Calculated properties

| compound | space group | case | theory | remark | result |
|---|---|---|---|---|---|
| ordered Mg0.2Cd0.8S0.6Se0.4 | Cm, monoclinic | - | HSE06 | - | calculated maximum bandgap in the neighbourhood of the Fermi energy 2.112 eV; calculated ε(lowest unoccupied) − ε(highest occupied) 2.112 eV |
| ordered PbS0.375Se0.125Te0.5 | R-3m, rhombohedral | neutral Pb vacancy (next to 3 S and 3 Te), calculated in a cell of 32 atoms | LDA | - | calculated maximum bandgap in the neighbourhood of the Fermi energy 0.686 eV; calculated ε(lowest unoccupied) − ε(highest occupied) 0.000 eV |
| BeHgS2 | R3m | Sb substituting for Hg, 1 in 13 | HSE06 | - | calculated maximum bandgap in the neighbourhood of the Fermi energy 1.819 eV; calculated ε(lowest unoccupied) − ε(highest occupied) 0.000 eV |
| Mg2TiIn3S8 | R-3m | neutral Ti-on-Mg antisite, 28-atom cell | HSE06 | doubtful | calculated maximum bandgap in the neighbourhood of the Fermi energy 0.978 eV |
| ordered Ba0.5Sr0.5Ga2O4 | Imm2, orthorhombic | Zn at the Ga position, 1 out of 8 | PBEsol | - | calculated maximum bandgap in the neighbourhood of the Fermi energy 2.834 eV; calculated ε(lowest unoccupied) − ε(highest occupied) 0.000 eV |
| Hg3As2Cl2 | P-1, triclinic | neutral As vacancy, calculated in a cell of 35 atoms | OFR2 | - | calculated maximum bandgap in the neighbourhood of the Fermi energy 0.939 eV; calculated ε(lowest unoccupied) − ε(highest occupied) 0.000 eV |
| Hf2Sn3S10 | P-3m1, trigonal | - | TM | - | calculated maximum bandgap in the neighbourhood of the Fermi energy 1.236 eV; calculated ε(lowest unoccupied) − ε(highest occupied) 1.236 eV |
| Mg2Al2Se3Te2 | P-3m1, trigonal | - | LDA | - | calculated maximum bandgap in the neighbourhood of the Fermi energy 1.847 eV; calculated ε(lowest unoccupied) − ε(highest occupied) 1.847 eV |
| Cs2OsO2F4 | I4/mmm | N substituting for O, 1 in 8 | HSE06 | doubtful | calculated maximum bandgap in the neighbourhood of the Fermi energy 2.229 eV |
| Cs3GeF7 | P4/mbm, tetragonal | - | r2SCAN+D3(BJ) | - | calculated maximum bandgap in the neighbourhood of the Fermi energy 5.701 eV; calculated ε(lowest unoccupied) − ε(highest occupied) 5.701 eV |
| ordered LiIn0.5Ga0.5S2 | I-4, tetragonal | - | r2SCAN+rVV10 | - | calculated maximum bandgap in the neighbourhood of the Fermi energy 3.097 eV; calculated ε(lowest unoccupied) − ε(highest occupied) 3.097 eV |
| Al2AsSb | P3m1 | - | RS-DDH | - | calculated maximum bandgap in the neighbourhood of the Fermi energy 1.129 eV; calculated ε(lowest unoccupied) − ε(highest occupied) 1.129 eV |